Task: estimate the transition-state theory on r2SCAN+rVV10 result for the reaction MoCl5 → MoCl4* + Cl* at a full inhibitor layer of butylphosphonic acid (bound by BuPO3H2 + OH* → PC4H10O3* + H2O; 3.4 per nm²) on amorphous MoO3 with 4.1 × 10¹⁴ OH/cm² (model of Mo native oxide) (1.46 nm² surface unit cell, gas-phase pressure of 10 Pa) (remark: not checked against measurements; a lower path may exist; a product has no bond to the surface, and might desorb; a structure isn't fully relaxed; a surface atom is drawn up, over an unknown barrier; from a constrained structure, not a true saddle; may be too low, as electrons probably enter the slab's coarsely sampled conduction band; one patch of a glass that a learned potential made; the product can fall back, so it assumes a further step that takes 1 s; with estimated vibrations).
Answer: log10 of the net rate per site in s⁻¹, ignoring competing reactions (250 °C) -1.6, log10 of the net rate per site in s⁻¹, ignoring competing reactions (400 °C) -4.3 and log10 of the net rate per site in s⁻¹, ignoring competing reactions (550 °C) -6.0

Task: estimate the transition-state theory on optB88-vdW//r2SCAN+rVV10 result for the reaction [C4H9S]* + Ru(PhEt)(Et-chd) → [C4H9S]Ru(PhEt)* + Et-chd (Ru(PhEt)(Et-chd) = (1-ethyl-1,4-cyclohexadiene)(ethylbenzene)ruthenium) at a full inhibitor layer of butanethiol (bound by BuSH → C4H9S* + ½ H2; 6.1 per nm²), less one molecule per cell, on bare Cu(111) (1.48 nm² cell, gas at 10 Pa) (remark: not checked against measurements; from a constrained structure, not a true saddle; its electronic state is in doubt; the final products' energy is unknown; with estimated vibrations).
Answer: log10 of the net rate per site in s⁻¹, ignoring competing reactions (150 °C) -35.0, log10 of the net rate per site in s⁻¹, ignoring competing reactions (250 °C) -28.2 and log10 of the net rate per site in s⁻¹, ignoring competing reactions (350 °C) -23.6

Task: estimate the transition-state theory on rev-vdW-DF2//r2SCAN+rVV10 result for the reaction MoCl5 → MoCl4* + Cl* on H-passivated Ge(100)-2×1 with each dimer atom bonded to one H (1.28 nm² surface unit cell, gas-phase pressure of 10 Pa) (remark: this method missed its lab check on sticking probabilities; a lower path may exist; an electron probably moves on adsorption; the product can fall back, so it assumes a further step that takes 1 s; with estimated vibrations).
Answer: log10 of the net rate per site in s⁻¹, ignoring competing reactions (150 °C) -3.3, log10 of the net rate per site in s⁻¹, ignoring competing reactions (250 °C) -4.5, log10 of the net rate per site in s⁻¹, ignoring competing reactions (350 °C) -5.8 and log10 of the net rate per site in s⁻¹, ignoring competing reactions (450 °C) -6.8

Q: What does transition-state theory on optB88-vdW//r2SCAN+rVV10 give for the reaction [C3H5O]* + Ru(tmm)(CO)3 → [C3H5O]Ru(tmm)(CO)2* + CO (Ru(tmm)(CO)3 = tricarbonyl(trimethylenemethane)ruthenium) at a full inhibitor layer of acetone (bound by acetone → C3H5O* + ½ H2; 4.4 per nm²), less one molecule per cell, on pristine Ru(0001) (1.57 nm² surface unit cell, gas-phase pressure of 10 Pa) (remark: not checked against measurements; a lower path may exist; a product has no bond to the surface, and might desorb; from a constrained structure, not a true saddle; the product can fall back, so it assumes a further step that takes 1 s; the top may be a constrained point on the way into the layer; with estimated vibrations)?
A: The log10 of the net rate per site in s⁻¹, ignoring competing reactions (150 °C) is -7.9, the log10 of the net rate per site in s⁻¹, ignoring competing reactions (250 °C) is -9.1 and the log10 of the net rate per site in s⁻¹, ignoring competing reactions (350 °C) is -8.3.

Q: What does transition-state theory on optB88-vdW//r2SCAN+rVV10 give for the reaction O-H* + Y(MeCp)3 → O-Y(MeCp)2* + MeCpH (Y(MeCp)3 = tris(methylcyclopentadienyl)yttrium) at a full inhibitor layer of (dimethylamino)trimethylsilane (bound by SiMe3(NMe2) + H* → SiC3H9* + C2H7N; 2.8 per nm²) on a-SiO2 (4.1 OH/nm²) (1.45 nm² surface unit cell, gas-phase pressure of 10 Pa) (remark: not checked against measurements; a product has no bond to the surface, and might desorb; a spectator ligand has slipped on or left its metal; one patch of a glass that a learned potential made; other bonds change too; the slab has a lower form; with estimated vibrations)?
A: The log10 of the net rate per site in s⁻¹, ignoring competing reactions (150 °C) is -28.4, the log10 of the net rate per site in s⁻¹, ignoring competing reactions (250 °C) is -23.5 and the log10 of the net rate per site in s⁻¹, ignoring competing reactions (350 °C) is -20.1.

Q: What does transition-state theory on rev-vdW-DF2//r2SCAN+rVV10 give for the reaction N-H* + Hf(OtBu)4 → N-Hf(OtBu)3* + tBuOH (Hf(OtBu)4 = tetrakis(tert-butoxo)hafnium) on TiN(111) surface with 1 ML of NH at the lattice positions of the next N layer (1.47 nm² surface unit cell, gas-phase pressure of 10 Pa) (remark: this method missed its lab check on sticking probabilities; the saddle covers only part of the step)?
A: The log10 of the net rate per site in s⁻¹, ignoring competing reactions (150 °C) is -7.4, the log10 of the net rate per site in s⁻¹, ignoring competing reactions (250 °C) is -7.1, the log10 of the net rate per site in s⁻¹, ignoring competing reactions (350 °C) is -6.9 and the log10 of the net rate per site in s⁻¹, ignoring competing reactions (450 °C) is -6.7.

Task: estimate the transition-state theory on r2SCAN+rVV10 result for the reaction MoCl5 → MoCl4* + Cl* at a full inhibitor layer of FC6H4NH2 (bound by FC6H4NH2 → C6H5NF* + ½ H2; 2.7 per nm²), less one molecule per cell, on pristine W(110) (1.48 nm² surface unit cell, gas-phase pressure of 10 Pa) (remark: not checked against measurements; the inhibitors move aside, over an unknown barrier; with estimated vibrations).
Answer: log10 of the net rate per site in s⁻¹, ignoring competing reactions (250 °C) 4.1, log10 of the net rate per site in s⁻¹, ignoring competing reactions (400 °C) 4.1 and log10 of the net rate per site in s⁻¹, ignoring competing reactions (550 °C) 4.0

Task: estimate the transition-state theory on r2SCAN+rVV10 result for the reaction F* + MoOCl4 → Cl* + MoOFCl3 on amorphous HfO2 surface with 6.7 F atoms per nm² (1.19 nm² surface unit cell, gas-phase pressure of 10 Pa) (remark: this method missed its lab check on sticking probabilities; one patch of a glass that a learned potential made; the slab has a lower form; with estimated vibrations).
Answer: log10 of the net rate per site in s⁻¹, ignoring competing reactions (150 °C) -2.0, log10 of the net rate per site in s⁻¹, ignoring competing reactions (250 °C) 1.1, log10 of the net rate per site in s⁻¹, ignoring competing reactions (350 °C) 2.0 and log10 of the net rate per site in s⁻¹, ignoring competing reactions (450 °C) 1.7

Task: estimate the transition-state theory on optB88-vdW//r2SCAN+rVV10 result for the reaction Ru(EtCp)* + H2 → RuH(EtCp)* + H* (with that H on an atom that held the fragment) on Ru(EtCp)(NC4H4)-exposed amorphous Al2O3 (7.2 OH·nm⁻²) carrying O-Ru(EtCp)* from reaction with O-H*, with pyrrole released (1.11 nm² surface unit cell, gas-phase pressure of 10 Pa) (remark: not checked against measurements; one patch of a glass that a learned potential made; the precursor's own reaction is doubtful; the product can fall back, so it assumes a further step that takes 1 s; the reference surface relaxed to a lower form; the slab has a lower form).
Answer: log10 of the net rate per site in s⁻¹, ignoring competing reactions (150 °C) -21.1, log10 of the net rate per site in s⁻¹, ignoring competing reactions (250 °C) -19.1, log10 of the net rate per site in s⁻¹, ignoring competing reactions (350 °C) -17.8 and log10 of the net rate per site in s⁻¹, ignoring competing reactions (450 °C) -16.8

Q: What does transition-state theory on rev-vdW-DF2//r2SCAN+rVV10 give for the reaction MoO2Cl2 → MoO2Cl* + Cl* at a full inhibitor layer of aniline (bound by aniline → C6H6N* + ½ H2; 3.9 per nm²) on Mo(110)-(2×1)-O (0.5 ML, threefold hollow sites) (1.82 nm² surface unit cell, gas-phase pressure of 10 Pa) (remark: not checked against measurements; from a constrained structure, not a true saddle; the inhibitors move aside, over an unknown barrier; the product can fall back, so it assumes a further step that takes 1 s; the top may be a constrained point on the way into the layer; with estimated vibrations)?
A: The log10 of the net rate per site in s⁻¹, ignoring competing reactions (250 °C) is -18.8, the log10 of the net rate per site in s⁻¹, ignoring competing reactions (400 °C) is -17.9 and the log10 of the net rate per site in s⁻¹, ignoring competing reactions (550 °C) is -17.3.

Q: What does transition-state theory on r2SCAN+rVV10 give for the reaction HfCl4 → HfCl3* + Cl* at a full inhibitor layer of (dimethylamino)trimethylsilane (bound by SiMe3(NMe2) → SiC5H14N* + ½ H2; 1.9 per nm²), less one molecule per cell, on bare TaN(100) (cubic, distorted) (1.54 nm² surface unit cell, gas-phase pressure of 10 Pa) (remark: not checked against measurements; its electronic state is in doubt; the ideal slab's distortion is peculiar to this cell; the product can fall back, so it assumes a further step that takes 1 s; with estimated vibrations)?
A: The log10 of the net rate per site in s⁻¹, ignoring competing reactions (150 °C) is -0.7, the log10 of the net rate per site in s⁻¹, ignoring competing reactions (250 °C) is -0.5 and the log10 of the net rate per site in s⁻¹, ignoring competing reactions (350 °C) is -0.5.

Q: What does transition-state theory on optB88-vdW//r2SCAN+rVV10 give for the reaction [C4H9S]* + Hf(NMe2)4 → NMe2* + [C4H9S]Hf(NMe2)3 (Hf(NMe2)4 = tetrakis(dimethylamido)hafnium) at a full inhibitor layer of butanethiol (bound by BuSH → C4H9S* + H*; 5.1 per nm²), less one molecule per cell, on clean (001) surface of C54-TiSi2 (1.57 nm² surface unit cell, gas-phase pressure of 10 Pa) (remark: not checked against measurements; from a constrained structure, not a true saddle; the slab has a lower form; the true top may be higher; with estimated vibrations)?
A: The log10 of the net rate per site in s⁻¹, ignoring competing reactions (150 °C) is -24.6, the log10 of the net rate per site in s⁻¹, ignoring competing reactions (250 °C) is -21.3 and the log10 of the net rate per site in s⁻¹, ignoring competing reactions (350 °C) is -19.0.